CsMnCl₃ in R3̄m, #166 by r2SCAN meta-GGA (remark: not the ground state) → electron effective mass 1.41 m₀
InGa2BN4 in P3m1 by GGA-PBE → volume per atom 11 Å³ per atom